First-principles data

## ordered Hf0.5Zr0.5O2 in Pc, scandium-for-hafnium substitution paired with a scandium-for-hafnium substitution, polar orthorhombic phase, Hf and Zr in alternate (001) planes, charge 0, atom: Sc with 7 O at 2.02 to 2.26 Å, part of the defect
PBEsol ΔSCF on r²SCAN geometries results
remark: such values missed their lab check, which had only other elements
Sc 2p core-level binding energy shift relative to substitutional Sc on the Hf site in charge state -1: -0.04 eV

## 4H-SiC in P63mc, fluorine at an interstitial site paired with a scandium-for-silicon substitution, 4H polytype, charge -2, on the Si site with 4 C at 1.88 to 1.89 Å, atom: Sc with 4 C at 2.13 to 2.18 Å and 1 F at 2.21 Å, part of the defect
r²SCAN ΔSCF results
remark: such values missed their lab check, which had only other elements
Sc 2p core-level binding energy shift relative to substitutional Sc on the Si site in charge state -1: -0.37 eV
initial-state component of the Sc 2p XPS chemical shift, referenced to scandium substituting for silicon in the -1 charge state: -0.30 eV
final-state component of the Sc 2p CLS (vs. Sc_Si with q = -1): -0.07 eV